La2Ir3GaAl4 (P-4m2, #115) / r²SCAN / reflectance (450 nm): 56 % / reflectance (550 nm): 51 % / reflectance (633 nm): 54 % / reflectance (650 nm): 55 %
Y5O4(TeO3)2Cl3 (C2/m, #12) / r²SCAN / electrons per atom (filled shells, Y 4d): 1.2 / band centre from the valence band top (filled shells, Y 4d): -2.26 eV / electrons per atom (filled shells, Te 5s): 1.3 / band centre from the valence band top (filled shells, Te 5s): -7.95 eV / electrons per atom (filled shells, Te 5p): 1.9 / band centre from the valence band top (filled shells, Te 5p): -4.15 eV